DFT results

formula & space group & case & method & remark & result \\
\hline
Nb$_{5}$Ta$_{2}$ & #139 & (110) facet, 4.6-Å-thick slab & HSE06 hybrid DFT & - & density of electronic states g(E) within roughly 0.2 eV on either side of the Fermi level 1.135 states/eV per atom \\
ScZn$_{5}$Zr$_{2}$ & #139 & - & DFT (PBEsol) & - & density of electronic states g(E) within roughly 0.2 eV on either side of the Fermi level 0.497 states/eV per atom; Voigt–Reuss–Hill shear modulus 42.28 GPa; Hill-averaged Young's modulus 111.6 GPa; elastic tensor component C$_{11}$ 171.4 GPa; elastic tensor component C$_{12}$ 48.94 GPa; elastic tensor component C$_{13}$ 90.44 GPa \\
In$_{5}$Nb$_{2}$ & #127 & (100) facet, 5.0-Å-thick slab & r²SCAN+D3(BJ) & - & density of electronic states g(E) within roughly 0.2 eV on either side of the Fermi level 0.710 states/eV per atom \\
SrGaBi & Pnma & (110) surface, 8.4 Å film & r2SCAN meta-GGA & - & density of electronic states g(E) within roughly 0.2 eV on either side of the Fermi level 0.201 states/eV per atom \\
OSc$_{2}$ & #164 & (11$\bar{2}$0) facet, 8.0-Å-thick slab & DFT (PBEsol) & - & density of electronic states g(E) within roughly 0.2 eV on either side of the Fermi level 1.007 states/eV per atom \\
Ca$_{2}$InIr$_{2}$ & #127 & - & r2SCAN meta-GGA & - & density of electronic states g(E) within roughly 0.2 eV on either side of the Fermi level 0.245 states/eV per atom \\
Mg3ScNi4 & P4/mmm & (110) surface, 10.9 Å film & HSE06 hybrid DFT & - & density of electronic states g(E) within roughly 0.2 eV on either side of the Fermi level 0.348 states/eV per atom \\
AgSn & #87 & (101) facet, 8.9-Å-thick slab & r2SCAN meta-GGA & - & density of electronic states g(E) within roughly 0.2 eV on either side of the Fermi level 0.365 states/eV per atom \\
MgSnZr$_{2}$ & #139 & (100) facet, 4.3-Å-thick slab & HSE06 hybrid DFT & - & density of electronic states g(E) within roughly 0.2 eV on either side of the Fermi level 1.157 states/eV per atom \\
AsLaNiRhSn & #129 & (100) facet, 8.6-Å-thick slab & DFT (PBEsol) & - & density of electronic states g(E) within roughly 0.2 eV on either side of the Fermi level 0.756 states/eV per atom \\
MgPt$_{2}$Ta & #123 & (110) facet, 6.1-Å-thick slab & rev-vdW-DF2 & doubtful & density of electronic states g(E) within roughly 0.2 eV on either side of the Fermi level 0.586 states/eV per atom \\
As$_{2}$RhSc$_{6}$ & #189 & (10$\bar{1}$0) facet, 19.0-Å-thick slab & DFT (PBEsol) & - & density of electronic states g(E) within roughly 0.2 eV on either side of the Fermi level 1.244 states/eV per atom \\